## neutral C atom interacting with a neutral Se atom in vacuum, μ < 0 if Se is δ−, lowest-energy electronic solution found
scalar-relativistic r2SCAN results
dipole moment (0.125 Å apart): 1.24 D
dipole moment (0.15 Å apart): 1.01 D
dipole moment (0.2 Å apart): -3.13 D
dipole moment (0.25 Å apart): -2.08 D
dipole moment (0.3 Å apart): -1.54 D
dipole moment (0.35 Å apart): -0.19 D

## neutral S atom interacting with a neutral Ge atom in vacuum, lowest electronic state found, relative to the separated-atom limit
scalar-relativistic MP2 results
remark: not checked against measurements
interaction energy (1.1 Å apart): 49.67 eV
interaction energy (1.2 Å apart): 30.53 eV
interaction energy (1.3 Å apart): 17.31 eV
interaction energy (1.4 Å apart): 8.352 eV
interaction energy (1.5 Å apart): 2.439 eV
interaction energy (1.6 Å apart): -1.339 eV

## bare Mo(110), reaction MoCp2H2 → C10H11Mo* + H* (by C-H scission; MoCp2H2 = bis(cyclopentadienyl)dihydridomolybdenum) at a full inhibitor layer of butanethiol (bound by BuSH → C4H9S* + ½ H2; 5.9 per nm²), 1.54 nm² cell, gas at 10 Pa
transition-state theory on rev-vdW-DF2//r2SCAN+rVV10 results
remark: not checked against measurements; a structure isn't fully relaxed; from a constrained structure, not a true saddle; the inhibitors move aside, over an unknown barrier; with estimated vibrations
log10 of the rate constant of the reaction from the adsorbed state in s⁻¹ (250 °C): -35.4

## regular Si atom (as a self-trapping site) near the interface of monoclinic HfO2(001) on amorphous SiO2, a-SiO₂ side, 0.6 Å from interface 1, site with 4 O nearest neighbors
HISS results
remark: one site in one model; the carrier is trapped on other atoms nearby; the same calculation in HSE06 missed its lab check
effective correlation energy U (charge +1): -0.51 eV
effective correlation energy U (charge 0): 5.04 eV

## cation–anion co-doped tetragonal Hf₀.₅Zr₀.₅O₂ (P42/nmc) with V on 12.5% of cation sites and N on 6.25% of anion sites, zero stress, one Hf₁₄Zr₁₄V₄O₆₀N₄ special quasirandom structure (SQS)
r²SCAN results
remark: not checked against measurements; the tetragonal cell is distorted, and is tetragonal only on average
mean optical permittivity: 5.26

## a 2-atom Cu cluster on β-Si3N4(10-10) with 4.5 NH2 and 4.5 NH per nm², lowest form found, unreacted with the surface
HSE06+D3(BJ)//r2SCAN+rVV10 results
remark: the same calculation in r2SCAN+rVV10 missed its lab check; may include a change of the surface itself
binding energy per atom against isolated adatoms (positive if bound): 0.93 eV
energy to detach one atom as an isolated adatom: 1.87 eV
binding energy per atom against free atoms (positive if bound): 1.92 eV

## LuRhSn (P-62m, #189), r2SCAN lattice parameters and atomic positions
PBEsol + Boltzmann transport with a constant relaxation time results
remark: the same calculation in r2SCAN missed its lab check on Hall coefficients for a constant mean free path
ordinary weak-field Hall coefficient at 295 K (negative if electron-like) (field along a): 1.85 ×10⁻¹⁰ m³/C
ordinary weak-field Hall coefficient at 295 K (negative if electron-like) (field along c): 10.1 ×10⁻¹⁰ m³/C
ordinary weak-field Hall coefficient at 295 K (negative if electron-like) (averaged over directions): 4.60 ×10⁻¹⁰ m³/C

## Ca₂Li₂O₁₀Ta₃ (I4/mmm, #139)
r²SCAN results
lattice constant a: 3.950 Å
lattice constant c: 26.151 Å
expt.: a = 3.893, c = 26.591 Å (Ruddlesden-Popper n = 3)

## the gas-phase reaction PH2(NHtBu) → PH2(NH2) + Me2C=CH2
PBE0-D3(BJ) results
remark: not checked against measurements
reaction enthalpy at 298 K: 77.4 kJ/mol
reaction entropy at 298 K and 1 bar: 179 J/(mol K)

## splitting of the B(OH)F-OSi(OH)₃ cluster (borosilicate glass model) at its B-O linkage by HF with H₃O⁺ participation in aqueous medium, 3 extra explicit H2O, [preassociated etchant] = 1 M, associative mechanism
r2SCAN-D4/SMD//B3LYP-D4 results
remark: this method missed its lab check; no saddle was found, so a constrained structure stands in for it
Gibbs energy of the third transition state relative to the separated reactants (B-O breaks, 25 °C): 31.6 kJ/mol

## gaseous PtHMe3, name: hydridotrimethylplatinum
PBE0-D3(BJ)//ωB97X-D3(BJ) results
remark: not checked against measurements
vertical ionization energy: 8.24 eV
adiabatic ionization energy: 7.62 eV
vertical electron affinity: 0.52 eV
adiabatic electron affinity: 1.50 eV
anion vertical detachment energy: 2.47 eV

## the reaction OH* → H* + O* on Si-terminated tetragonal MoSi2(112) precovered with 14.5 O per nm², 1.24 nm² cell
rev-vdW-DF2 results
remark: the layer has a lower arrangement that the search missed; the surface itself rearranges; counts from the reactant's rearranged layer; the top may be too high, as its layer is in a higher form than the reactant's; may include a further rebuilding of the surface
O-H distance in the transition state (breaking bond): 1.29 Å
magnitude of the transition state's imaginary frequency (rigid slab): 1377 cm-1
net Bader charge on the adsorbate in the transition state: -1.22 e
zero-point correction to the forward barrier: -0.16 eV